Relaxed structures from a DFT study of these cases:
- Ge on Zn's site with added H near the interface of amorphous HfO2 on amorphous InGaZn4O7
- Ge on Zn's site near the interface of amorphous HfO2 on amorphous InGaZn4O7

They can include metastable forms and reference structures, such as a clean host or a free molecule. Learned potentials proposed many of the starting structures, and made any amorphous part.

A periodic cell (Ga11GeHf40In11O157Zn43, charge +2), relaxed in HSE06:
263
Lattice="11 0 0 0 11 0 0 0 26.5684" pbc="T T T"
O 4.371 8.596 0.116
O 2.917 6.486 0.645
O 10.899 7.135 0.55
In 1.531 2.516 0.853
O 6.731 8.983 0.943
O 9.702 9.524 0.869
Zn 7.3 7.116 1.12
Zn 0.179 10.794 1.052
O 6.135 5.553 1.314
Zn 5.869 1.801 1.472
O 1.315 4.473 1.473
Zn 2.857 8.379 1.46
O 5.14 10.986 1.518
O 1.842 9.959 1.58
In 7.965 10.515 1.573
O 10.891 1.605 1.976
Zn 4.39 6.026 1.987
Zn 3.309 0.067 2.209
O 7.816 1.449 2.23
Zn 10.161 7.94 2.202
O 2.634 1.875 2.492
O 5.378 3.242 2.624
O 8.881 4.123 2.645
Zn 5.516 9.181 2.561
Ga 9.309 2.365 2.711
Zn 6.901 4.372 2.709
O 8.415 7.236 2.765
O 4.23 7.808 2.883
Zn 1.466 5.168 3.238
O 3.448 5.43 3.64
O 0.105 6.51 3.636
O 7.058 9.977 3.596
Zn 0.968 1.852 3.732
In 3.73 3.219 3.787
O 10.248 9.161 3.93
O 4.01 10.528 4.027
In 9.041 5.681 4.102
O 9.945 1.854 4.447
O 1.722 3.533 4.447
Zn 8.186 8.621 4.38
Zn 5.784 0.203 4.479
O 7.097 4.844 4.632
Ga 3.649 7.052 4.618
O 2.186 8.313 4.632
Zn 10.111 10.928 4.727
Ga 0.386 7.931 4.781
O 1.296 0.298 5.111
O 4.997 2.037 5.072
Ga 2.732 10.006 5.17
Zn 6.347 3.344 5.511
O 8.279 7.17 5.633
O 5.057 7.4 5.743
O 10.054 4.921 5.81
Zn 1.053 4.659 5.959
Zn 9.542 3.035 6.05
Zn 6.512 6.113 6.091
O 8.964 10.459 6.202
O 2.389 6.038 6.367
O 6.021 10.84 6.47
O 0.066 7.884 6.58
Ga 1.194 1.28 6.694
Zn 4.651 1.304 6.821
O 7.767 2.401 6.764
O 0.416 2.899 6.884
O 5.318 4.472 6.878
Zn 5.338 8.966 6.865
O 3.281 9.522 6.894
Ga 7.706 0.504 7.001
In 9.438 6.511 7.282
Zn 10.198 9.502 7.406
O 2.84 1.166 7.529
Zn 2.007 7.642 7.52
Zn 3.731 5.278 7.627
O 0.277 0.135 7.803
O 7.589 5.548 7.928
In 6.579 3.669 8.43
O 5.236 2.033 8.547
O 6.317 8.341 8.49
Ga 2.64 10.416 8.499
O 10.535 5.346 8.642
Zn 0.556 3.705 8.681
O 7.729 0.206 8.823
O 9.411 8.289 8.772
O 1.525 8.971 8.896
O 2.483 4.151 8.968
O 3.488 6.893 8.962
Zn 3.337 2.41 9.209
Zn 5.848 0.471 9.483
O 4.273 10.298 9.496
Ga 0.266 0.73 9.553
In 6.674 6.443 9.584
Zn 4.578 8.371 9.685
O 10.707 2.412 9.84
O 5.393 4.844 9.895
In 7.76 9.275 9.862
O 2.063 0.609 10.001
In 10.976 8.694 10.311
O 7.34 3.017 10.438
In 2.595 5.741 10.437
Ga 10.191 5.698 10.37
O 10.086 10.689 10.421
Zn 8.204 1.266 10.565
O 8.389 6.009 10.841
O 0.651 6.741 10.842
O 6.051 7.901 10.983
O 3.991 2.162 11.102
O 6.793 10.882 11.178
Zn 5.491 3.468 11.278
In 3.591 0.088 11.434
O 8.984 8.704 11.517
Zn 8.352 4.16 11.635
O 10.339 4.398 11.686
Zn 10.704 2.49 11.782
O 1.209 9.388 11.934
O 3.871 9.12 11.971
O 2.133 4.54 12.093
Zn 2.563 2.678 12.292
O 3.544 6.786 12.279
Zn 9.435 10.452 12.28
O 9.086 1.451 12.409
Zn 8.323 7.212 12.5
Ga 5.149 7.794 12.629
Ge 2.384 8.306 12.683
O 1.003 1.634 12.947
Zn 0.477 5.393 13.017
Zn 6.41 10.97 13.095
O 5.155 3.989 13.166
O 4.435 0.469 13.384
Zn 3.491 5.064 13.438
O 6.612 6.957 13.439
O 8.261 4.084 13.579
O 1.404 7.112 13.675
Zn 1.01 10.72 13.668
O 9.652 6.563 13.833
O 6.725 1.736 14.004
Ga 8.464 2.282 14.008
Zn 6.543 5.013 13.987
O 10.207 9.926 13.984
O 2.398 9.31 14.236
O 2.949 2.809 14.276
Zn 10.738 8.066 14.338
O 7.25 9.66 14.298
O 10.997 4.15 14.603
O 4.668 8.195 14.597
Hf 4.889 2.273 14.661
Zn 4.117 10.177 14.928
Hf 1.089 2.474 14.984
O 3.055 5.606 15.216
O 9.642 1.625 15.31
Hf 9.344 5.17 15.31
O 1.296 0.54 15.501
Hf 6.652 7.862 15.466
Hf 8.838 10.299 15.493
O 7.355 5.879 15.577
Hf 2.591 7.558 15.572
O 5.06 3.826 16.021
O 4.739 0.812 16.076
O 0.71 7.976 16.128
O 8.582 8.352 16.111
O 8.183 3.727 16.208
O 7.604 0.572 16.494
O 1.811 3.248 16.736
O 3.094 9.205 16.82
O 10.302 9.996 16.849
O 5.94 9.265 16.905
Hf 3.323 4.67 16.989
O 5.626 6.758 16.97
O 9.807 6.028 17.05
Hf 1.359 10.339 17.125
Hf 8.729 2.125 17.319
Hf 6.613 4.823 17.336
O 3.05 6.685 17.501
Hf 5.876 0.216 17.634
Hf 10.22 7.959 17.566
Hf 4.595 8.116 18.019
O 10.203 3.576 18.108
O 1.916 0.833 18.214
O 10.199 1.088 18.357
O 7.224 3.02 18.353
O 4.79 4.521 18.429
Hf 0.859 2.456 18.578
O 7.669 5.923 18.73
O 0.66 9.154 18.727
O 7.519 0.472 18.947
O 8.843 8.701 18.946
O 4.729 10.041 18.906
O 2.23 4.095 19.108
O 5.108 1.644 19.184
Hf 9.495 5.167 19.216
O 0.134 6.6 19.182
Hf 9.287 10.684 19.614
O 5.545 7.547 19.762
Hf 4.17 3.421 20.036
Hf 7.15 2.113 20.335
Hf 1.569 5.655 20.34
Hf 7.613 7.75 20.265
O 8.581 3.702 20.427
Hf 4.347 0.14 20.516
O 0.545 2.184 20.555
O 2.631 7.496 20.623
Hf 1.181 8.972 20.618
O 2.401 10.523 20.658
O 8.911 1.196 20.878
O 10.793 4.732 20.881
O 8.876 6.466 20.977
O 10.799 10.432 21.046
O 3.294 1.873 21.062
O 5.837 3.545 21.095
O 8.258 9.59 21.246
O 3.398 4.938 21.273
O 6.113 0.62 21.42
Hf 9.886 2.811 21.667
Hf 4.631 7.45 21.654
O 4.675 9.522 21.801
Hf 1.57 0.985 21.873
O 10.937 7.946 22.044
O 6.646 8.039 22.131
O 1.304 5.865 22.43
O 5.673 5.94 22.584
Hf 10.032 5.983 22.598
O 7.772 2.602 22.671
Hf 6.527 10.091 22.682
O 1.606 3.106 22.93
O 1.543 9.643 22.926
Hf 9.851 9.884 22.858
O 10.81 1.175 23.005
Hf 6.457 4.137 23.007
Hf 2.822 4.558 23.212
O 10.192 3.996 23.304
O 3.52 7.352 23.352
O 8.153 5.514 23.469
Hf 1.477 7.658 23.517
O 8.24 10.9 23.544
O 4.553 3.498 23.649
O 2.535 0.892 23.681
O 8.836 8.23 23.721
Hf 7.03 7.146 24.089
O 5.688 0.638 24.216
O 10.877 6.732 24.521
O 6.024 8.951 24.471
Hf 0.392 2.497 24.583
Hf 7.675 1.502 24.667
O 10.745 9.681 24.718
O 2.372 5.713 24.847
Hf 4.057 1.86 24.876
Hf 1.831 10.439 24.913
O 7.118 3.583 24.99
Zn 9.04 4.151 25
O 9.455 2.098 25.175
O 5.548 6.116 25.208
O 2.111 8.446 25.284
O 2.33 2.935 25.511
Hf 3.86 7.16 25.465
Hf 9.798 8.138 25.673
O 3.619 0.025 25.785
O 10.901 4.132 25.805
O 8.116 7.083 25.892
O 0.827 0.881 25.995
Hf 5.516 10.176 26.106
O 7.254 0.352 26.286
Zn 5.858 4.409 26.293
O 5.061 2.604 26.408
Hf 1.045 5.657 26.45

A periodic cell (Ga11GeHf40In11O157Zn43, charge +1, net moment 1 μB), relaxed in HSE06:
263
Lattice="11 0 0 0 11 0 0 0 26.5684" pbc="T T T"
O 4.363 8.59 0.115
O 10.892 7.129 0.544
O 2.913 6.473 0.645
In 1.534 2.505 0.856
O 6.719 8.975 0.949
O 9.696 9.518 0.859
Zn 7.3 7.113 1.129
Zn 0.173 10.788 1.06
O 6.137 5.55 1.308
Zn 5.87 1.795 1.476
O 1.303 4.462 1.466
Zn 2.863 8.365 1.494
O 1.849 9.954 1.543
O 5.141 10.982 1.514
In 7.961 10.502 1.586
O 10.89 1.597 1.97
Zn 4.399 6.02 2.003
Zn 3.309 0.058 2.205
O 7.817 1.445 2.22
Zn 10.159 7.931 2.204
O 2.638 1.865 2.487
O 5.372 3.246 2.601
O 8.884 4.12 2.633
Zn 5.51 9.161 2.591
Ga 9.308 2.361 2.712
Zn 6.903 4.364 2.707
O 8.412 7.237 2.763
O 4.219 7.79 2.894
Zn 1.462 5.157 3.232
O 3.445 5.406 3.627
O 0.106 6.51 3.619
O 7.057 9.972 3.593
Zn 0.969 1.843 3.731
In 3.736 3.211 3.791
O 10.252 9.159 3.915
O 4.017 10.519 4.016
In 9.042 5.681 4.099
O 9.948 1.85 4.443
O 1.718 3.526 4.433
Zn 8.2 8.643 4.413
Zn 5.789 0.21 4.476
O 7.102 4.839 4.622
O 2.183 8.313 4.604
Ga 3.61 6.997 4.673
Zn 10.122 10.924 4.734
Ga 0.388 7.93 4.771
O 1.296 0.288 5.099
O 5.009 2.034 5.061
Ga 2.737 9.995 5.162
Zn 6.369 3.334 5.517
O 8.29 7.165 5.629
O 5.07 7.388 5.722
O 10.07 4.923 5.804
Zn 1.07 4.66 5.943
Zn 9.555 3.036 6.054
Zn 6.519 6.105 6.089
O 8.944 10.408 6.174
O 2.438 6.058 6.296
O 6.02 10.834 6.461
O 0.088 7.877 6.574
Ga 1.195 1.278 6.681
Zn 4.661 1.308 6.817
O 7.782 2.384 6.752
Zn 5.354 8.955 6.833
O 0.437 2.91 6.875
O 5.324 4.463 6.871
O 3.279 9.492 6.885
Ga 7.714 0.487 6.987
In 9.451 6.508 7.281
Zn 10.208 9.495 7.402
O 2.843 1.14 7.507
Zn 2.028 7.668 7.5
Zn 3.74 5.274 7.623
O 0.221 0.169 7.776
O 7.607 5.532 7.917
In 6.582 3.658 8.429
O 6.331 8.331 8.462
Ga 2.66 10.418 8.493
O 5.227 2.025 8.553
O 10.559 5.359 8.648
Zn 0.558 3.706 8.676
O 7.734 0.202 8.814
O 9.425 8.286 8.773
O 3.464 6.9 8.927
O 1.508 9.004 8.88
O 2.489 4.155 8.952
Zn 3.33 2.406 9.212
Zn 5.851 0.463 9.487
Ga 0.263 0.739 9.532
O 4.272 10.282 9.509
In 6.694 6.433 9.571
Zn 4.603 8.354 9.618
O 10.693 2.419 9.835
In 7.768 9.27 9.849
O 5.387 4.851 9.89
O 2.067 0.637 9.977
In 10.987 8.705 10.317
O 7.338 3.021 10.449
In 2.594 5.745 10.427
Ga 10.202 5.71 10.375
O 10.102 10.698 10.429
Zn 8.212 1.273 10.549
O 8.397 6.016 10.849
O 0.657 6.754 10.863
O 6.047 7.902 10.956
O 3.989 2.168 11.113
O 6.807 10.889 11.181
Zn 5.487 3.474 11.274
In 3.58 0.092 11.435
O 8.99 8.713 11.523
Zn 8.359 4.164 11.633
O 10.345 4.406 11.694
Zn 10.706 2.495 11.773
O 1.245 9.412 11.934
O 3.903 9.15 12.045
O 2.136 4.551 12.102
Zn 2.562 2.687 12.297
O 3.547 6.801 12.277
Zn 9.423 10.464 12.277
O 9.089 1.461 12.413
Zn 8.329 7.221 12.499
Ga 5.158 7.798 12.598
Ge 2.401 8.323 12.703
O 0.997 1.65 12.959
Zn 0.488 5.406 13.015
Zn 6.405 10.983 13.087
O 5.156 3.994 13.176
O 4.437 0.492 13.402
Zn 3.497 5.078 13.437
O 6.605 6.981 13.439
O 8.267 4.097 13.588
O 1.413 7.128 13.692
Zn 1.006 10.735 13.666
O 9.652 6.581 13.844
O 6.731 1.741 14.021
Ga 8.468 2.291 14.001
Zn 6.544 5.026 13.977
O 10.201 9.938 13.987
O 2.948 2.817 14.289
Zn 10.747 8.081 14.342
O 2.389 9.328 14.264
O 7.225 9.669 14.314
O 0 4.169 14.618
Hf 4.889 2.275 14.662
O 4.639 8.181 14.65
Zn 4.122 10.182 14.919
Hf 1.086 2.486 14.985
O 3.053 5.608 15.223
O 9.635 1.645 15.319
Hf 9.342 5.182 15.307
O 1.278 0.553 15.512
Hf 6.635 7.867 15.471
Hf 8.824 10.301 15.491
O 7.344 5.887 15.574
Hf 2.602 7.564 15.583
O 5.058 3.83 16.034
O 4.738 0.819 16.088
O 0.71 8 16.142
O 8.572 8.357 16.114
O 8.181 3.748 16.224
O 7.604 0.575 16.507
O 1.811 3.25 16.747
O 3.083 9.203 16.855
O 5.94 9.268 16.921
O 10.282 10.007 16.857
Hf 3.324 4.668 16.989
O 5.63 6.759 16.99
O 9.802 6.036 17.055
Hf 1.347 10.336 17.12
Hf 8.731 2.134 17.313
Hf 6.608 4.826 17.337
O 3.051 6.68 17.511
Hf 5.874 0.218 17.642
Hf 10.208 7.967 17.563
Hf 4.591 8.12 18.029
O 10.206 3.582 18.109
O 1.906 0.826 18.219
O 10.19 1.098 18.365
O 7.217 3.009 18.353
O 4.788 4.521 18.439
Hf 0.858 2.455 18.579
O 7.667 5.921 18.738
O 0.633 9.169 18.737
O 8.832 8.699 18.949
O 4.729 10.042 18.919
O 7.51 0.456 18.964
O 2.227 4.09 19.118
O 5.103 1.643 19.193
Hf 9.496 5.17 19.215
O 0.135 6.605 19.186
Hf 9.287 10.682 19.611
O 5.542 7.546 19.771
Hf 4.167 3.419 20.04
Hf 7.149 2.108 20.336
Hf 1.567 5.655 20.34
Hf 7.609 7.748 20.27
O 8.581 3.699 20.422
Hf 4.344 0.14 20.525
O 0.543 2.183 20.558
O 2.629 7.498 20.624
Hf 1.175 8.97 20.618
O 2.398 10.52 20.66
O 8.909 1.193 20.879
O 10.792 4.731 20.879
O 8.874 6.465 20.979
O 3.29 1.87 21.069
O 5.836 3.542 21.098
O 10.798 10.435 21.053
O 3.399 4.941 21.276
O 8.26 9.586 21.252
O 6.111 0.619 21.427
Hf 9.883 2.81 21.665
Hf 4.628 7.448 21.66
O 4.671 9.521 21.811
Hf 1.563 0.979 21.875
O 10.934 7.946 22.042
O 6.642 8.039 22.135
O 1.301 5.864 22.427
O 5.674 5.938 22.581
Hf 10.03 5.98 22.599
O 7.771 2.604 22.669
Hf 6.525 10.09 22.689
O 1.604 3.105 22.933
O 1.545 9.639 22.929
Hf 9.845 9.883 22.859
O 10.805 1.175 23.005
Hf 6.456 4.135 23.009
Hf 2.82 4.557 23.213
O 10.188 3.996 23.299
O 3.517 7.342 23.355
O 8.151 5.514 23.471
Hf 1.474 7.656 23.516
O 8.239 10.903 23.545
O 4.55 3.495 23.647
O 2.525 0.889 23.684
O 8.83 8.232 23.723
Hf 7.025 7.145 24.094
O 5.688 0.637 24.21
O 10.869 6.731 24.513
O 6.026 8.95 24.473
Hf 0.392 2.49 24.585
Hf 7.67 1.497 24.676
O 10.744 9.676 24.716
O 2.364 5.705 24.846
Hf 4.057 1.853 24.873
Hf 1.83 10.432 24.921
O 7.118 3.582 24.991
Zn 9.039 4.147 24.998
O 9.452 2.096 25.172
O 5.542 6.11 25.204
O 2.106 8.436 25.283
O 2.331 2.929 25.513
Hf 3.851 7.15 25.475
Hf 9.792 8.138 25.676
O 3.621 0.019 25.779
O 10.898 4.13 25.794
O 8.11 7.082 25.892
O 0.821 0.877 25.989
Hf 5.514 10.167 26.12
O 7.259 0.337 26.283
Zn 5.857 4.402 26.3
O 5.07 2.591 26.397
Hf 1.042 5.651 26.453

A periodic cell (Ga11GeHHf40In11O157Zn43, charge +3), relaxed in HSE06:
264
Lattice="11 0 0 0 11 0 0 0 26.5684" pbc="T T T"
O 4.395 8.607 0.097
O 2.926 6.509 0.625
O 10.912 7.149 0.559
In 1.531 2.54 0.829
O 9.71 9.536 0.881
O 6.743 9.001 0.953
Zn 0.182 10.814 1.041
Zn 7.289 7.128 1.109
O 6.129 5.558 1.313
Zn 2.844 8.406 1.387
Zn 5.874 1.809 1.467
O 1.35 4.492 1.458
O 5.143 10.998 1.509
O 1.838 9.976 1.59
In 7.974 10.532 1.567
Zn 4.377 6.042 1.948
O 10.89 1.623 1.971
Zn 3.315 0.083 2.188
O 7.812 1.455 2.236
Zn 10.15 7.952 2.196
O 2.628 1.884 2.471
Zn 5.514 9.226 2.546
O 8.877 4.131 2.627
Ga 9.307 2.375 2.695
O 5.392 3.225 2.66
Zn 6.899 4.375 2.692
O 8.4 7.25 2.764
O 4.23 7.841 2.834
Zn 1.447 5.186 3.223
O 3.431 5.464 3.621
O 0.084 6.514 3.625
O 7.033 10.001 3.642
Zn 0.962 1.849 3.718
In 3.7 3.248 3.742
O 10.233 9.165 3.942
O 4.009 10.513 4.017
In 9.019 5.684 4.081
O 9.923 1.843 4.439
O 1.702 3.541 4.422
Zn 8.149 8.608 4.37
Zn 5.755 0.197 4.53
Ga 3.673 7.117 4.516
O 7.084 4.818 4.626
O 2.173 8.306 4.673
Zn 10.062 10.928 4.709
Ga 0.367 7.923 4.774
O 1.311 0.328 5.124
O 4.931 2.024 5.065
Ga 2.713 10.018 5.153
Zn 6.298 3.33 5.484
O 8.22 7.156 5.625
O 5.018 7.389 5.723
O 10.007 4.906 5.786
Zn 0.996 4.623 5.937
Zn 9.508 3.03 6.022
Zn 6.472 6.093 6.056
O 8.927 10.447 6.203
O 2.283 5.962 6.448
O 10.983 7.835 6.557
O 5.982 10.883 6.61
Ga 1.14 1.262 6.718
Zn 4.431 1.389 6.763
O 7.753 2.401 6.778
O 0.37 2.881 6.873
O 5.284 4.465 6.852
Zn 5.266 8.926 6.858
O 3.319 9.658 6.873
Ga 7.74 0.53 7.017
In 9.379 6.465 7.26
Zn 10.138 9.438 7.388
Zn 3.71 5.283 7.619
Zn 1.841 7.48 7.565
O 2.717 1.181 7.721
O 0.184 0.1 7.768
O 7.539 5.535 7.93
In 6.547 3.663 8.411
O 5.201 2.034 8.466
O 6.255 8.371 8.498
Ga 2.564 10.327 8.505
Zn 0.584 3.711 8.649
O 10.486 5.303 8.617
Zn 5.726 0.19 8.771
O 9.328 8.241 8.763
O 1.417 8.892 8.812
O 7.661 0.189 8.886
O 2.483 4.168 8.968
O 3.441 6.89 8.975
Zn 3.427 2.519 9.206
Ga 0.102 0.688 9.497
O 4.221 10.26 9.453
In 6.649 6.43 9.587
Zn 4.53 8.318 9.723
O 10.853 2.404 9.852
O 5.323 4.846 9.855
In 7.713 9.249 9.901
O 1.847 0.253 10.155
In 10.881 8.599 10.283
Ga 10.151 5.619 10.353
O 9.999 10.602 10.388
O 7.252 3.06 10.461
In 2.582 5.725 10.46
Zn 7.805 1.246 10.716
O 8.362 5.987 10.838
O 0.6 6.676 10.821
H 1.671 10.532 10.821
O 6.055 7.891 10.985
O 3.948 2.127 11.078
Zn 5.423 3.531 11.288
O 6.526 10.867 11.333
In 4.372 0.105 11.448
O 8.921 8.697 11.545
Zn 8.313 4.151 11.667
O 10.303 4.349 11.687
Zn 10.635 2.438 11.774
O 1.186 9.339 11.825
O 3.903 9.14 11.938
O 2.134 4.487 12.087
Zn 2.51 2.576 12.287
O 3.543 6.796 12.251
Zn 9.475 10.445 12.281
O 8.988 1.418 12.4
Zn 8.316 7.177 12.519
Ge 2.395 8.339 12.632
Ga 5.149 7.789 12.653
O 0.93 1.624 12.978
Zn 0.468 5.381 12.993
O 5.147 3.992 13.17
Zn 3.458 5.032 13.438
Zn 6.533 10.988 13.351
O 4.541 0.468 13.516
O 6.608 6.939 13.455
O 8.27 4.097 13.599
O 1.421 7.127 13.619
Zn 1.046 10.751 13.724
O 9.663 6.559 13.83
Zn 6.537 5 14.026
O 10.254 9.923 13.977
O 6.756 1.797 14.097
Ga 8.501 2.309 14.062
O 2.399 9.33 14.179
O 2.944 2.781 14.261
Zn 10.767 8.051 14.32
O 7.353 9.605 14.343
O 0.013 4.178 14.605
O 4.69 8.21 14.59
Hf 4.886 2.301 14.711
Hf 1.074 2.488 15.003
Zn 4.101 10.177 15.005
O 3.056 5.611 15.209
O 9.725 1.65 15.315
Hf 9.366 5.184 15.333
O 1.351 0.56 15.541
Hf 2.604 7.563 15.535
Hf 6.692 7.86 15.486
Hf 8.926 10.273 15.536
O 7.38 5.878 15.597
O 5.072 3.88 16.027
O 4.761 0.871 16.147
O 0.727 7.893 16.099
O 8.216 3.715 16.208
O 8.631 8.337 16.155
O 7.672 0.556 16.489
O 1.823 3.275 16.74
O 3.124 9.242 16.763
O 5.96 9.283 16.892
O 10.397 9.967 16.853
Hf 3.332 4.704 17.004
O 5.66 6.776 16.986
O 9.822 6.01 17.09
Hf 1.423 10.385 17.177
Hf 8.759 2.13 17.349
Hf 6.634 4.835 17.358
O 3.077 6.724 17.479
Hf 5.92 0.231 17.646
Hf 10.292 7.939 17.589
Hf 4.619 8.134 18.014
O 10.213 3.567 18.14
O 1.989 0.872 18.26
O 10.255 1.067 18.343
O 7.254 3.048 18.366
O 4.807 4.541 18.438
Hf 0.891 2.477 18.589
O 0.764 9.125 18.722
O 7.683 5.944 18.753
O 7.568 0.52 18.936
O 4.749 10.062 18.896
O 8.905 8.713 18.957
O 2.254 4.117 19.109
O 5.152 1.659 19.203
Hf 9.511 5.177 19.234
O 0.163 6.601 19.197
Hf 9.314 10.699 19.63
O 5.566 7.572 19.756
Hf 4.192 3.427 20.043
Hf 7.643 7.758 20.255
Hf 7.172 2.132 20.355
Hf 1.591 5.655 20.366
Hf 4.373 0.154 20.518
O 8.598 3.72 20.45
O 0.564 2.19 20.557
O 2.659 7.488 20.642
Hf 1.217 8.971 20.631
O 2.434 10.521 20.678
O 8.94 1.214 20.884
O 10.811 4.738 20.896
O 8.902 6.479 20.984
O 10.828 10.432 21.039
O 3.316 1.879 21.063
O 5.856 3.564 21.102
O 8.278 9.608 21.243
O 3.406 4.918 21.296
O 6.143 0.627 21.423
Hf 9.914 2.826 21.672
Hf 4.659 7.463 21.654
O 4.71 9.531 21.795
Hf 1.59 0.99 21.876
O 10.968 7.94 22.049
O 6.68 8.042 22.124
O 1.323 5.859 22.45
O 5.692 5.955 22.591
Hf 10.046 5.995 22.611
O 7.779 2.605 22.676
Hf 6.562 10.091 22.672
O 1.595 3.088 22.909
O 1.535 9.652 22.938
Hf 9.888 9.893 22.866
O 10.824 1.163 23.011
Hf 6.471 4.148 23.014
Hf 2.821 4.527 23.229
O 10.205 4.001 23.319
O 3.549 7.402 23.355
O 8.171 5.517 23.479
Hf 1.504 7.657 23.524
O 8.266 10.899 23.548
O 2.563 0.89 23.678
O 4.57 3.499 23.651
O 8.873 8.224 23.714
Hf 7.056 7.155 24.084
O 5.703 0.646 24.226
O 10.902 6.736 24.539
O 6.054 8.96 24.465
Hf 0.393 2.503 24.578
Hf 7.693 1.506 24.658
O 10.752 9.704 24.74
O 2.395 5.735 24.835
Hf 4.074 1.863 24.877
Hf 1.842 10.449 24.913
O 7.13 3.584 24.996
Zn 9.05 4.155 25.015
O 9.467 2.103 25.185
O 5.573 6.121 25.207
O 2.119 8.457 25.294
Hf 3.89 7.171 25.444
O 2.341 2.964 25.472
Hf 9.815 8.149 25.678
O 3.63 0.034 25.792
O 10.916 4.137 25.816
O 8.128 7.103 25.896
O 0.848 0.904 25.999
Hf 5.533 10.191 26.09
O 7.265 0.367 26.287
Zn 5.864 4.414 26.284
O 5.051 2.622 26.423
Hf 1.057 5.678 26.432
